Calculated properties

Formula, Symmetry, Case, Theory, Result
orthorhombic La2Ag3Al5, Ibam, -, r2SCAN, computed energy band gap 0.0 eV
cubic K4CaNp3O12, Im-3m, -, r²SCAN+U, formation energy per atom -2.9 eV/atom
orthorhombic Mn3Ru4Al, Pmmm, -, r2SCAN, "intraband plasma frequency 4.05 eV; root mean square (RMS) electron velocity on the Fermi surface 3.84 ×10⁵ m/s; ρ·λ 12.6 ×10⁻¹⁶ Ω m²; minimum plasma frequency 3.18 eV; ω_p,max 4.95 eV; figure of merit ρλ along the optimal transport axis 9.27 ×10⁻¹⁶ Ω m²"
Co6Ge2C, P4/mmm, -, r2SCAN, interband imaginary permittivity ε″ at 0.5 eV 40; interband imaginary permittivity ε″ at 0.75 eV 32; interband imaginary permittivity ε″ at 1 eV 32; interband imaginary permittivity ε″ at 1.25 eV 30; interband imaginary permittivity ε″ at 1.5 eV 30; interband imaginary permittivity ε″ at 2 eV 23
BaCaAmSbO6, C2/c, -, r2SCAN, Ca quadrupolar coupling magnitude 4.43 MHz; highest Ca NQR frequency 0.940 MHz; main component V_zz of the EFG tensor at Sb -2.41 ×10²¹ V/m²; η_Q(Sb) 0.29; Sb quadrupolar coupling magnitude 31.7 MHz; highest Sb NQR frequency 9.35 MHz
orthorhombic Cr6NiIr5, Immm, 193Ir Mössbauer spectroscopy, r2SCAN, mean isomer shift δ with respect to metallic iridium 1.23 mm/s
tetragonal EuAu2Ge2, I4/mmm, -, r2SCAN, max. atomic-sphere spin moment m_s 6.83 μB
rhombohedral Sc2Ir3Si, R-3m, -, r2SCAN, R(450 nm) 56 %; R(550 nm) 56 %; R(633 nm) 59 %; R(650 nm) 60 %
tetragonal Pb2IBrF2, P4mm, -, r²SCAN+rVV10, mean Pb Bader volume 21.8 Å3; mean I Bader volume 40.9 Å3; mean Br Bader volume 32.9 Å3; mean F Bader volume 13.1 Å3
LaAl4Cm3O12, R32, -, HSE06, computed energy band gap 5.8 eV
Au2AgSb, Pmc21, -, r2SCAN, interband imaginary permittivity ε″ at 3 eV 9.2; interband imaginary permittivity ε″ at 5 eV 5.3
monoclinic Ti2Nb3Si4, P21/c, -, r2SCAN, bare conduction-electron plasma energy E_p 2.97 eV; minimum unscreened ħω_p over polarizations 2.85 eV; ħω of the lowest plasmon 19.41 eV; fraction of incident sunlight absorbed by an opaque specimen 44 %; visible light transmittance of a 10 nm film 25 %; spectral width of the hyperbolic regime 0.00 eV
triclinic C24H42As2Br2Pd, P-1, -, r²SCAN+rVV10, average Bader charge of Pd 0.22 e; average Bader charge of C -0.12 e; average Bader charge of As 0.96 e; average Bader charge of H 0.04 e; average Bader charge of Br -0.50 e
tetragonal CaCoSn3, I4mm, -, r2SCAN, density of states at the Fermi level 0.44 per eV per atom
AgUSe3, R-3, -, r²SCAN+rVV10, NN U–Se separation 2.75 Å; NN Ag–Se separation 2.77 Å
monoclinic Y2PtCu, P21/m, -, r2SCAN, atomic volume 22 A^3/atom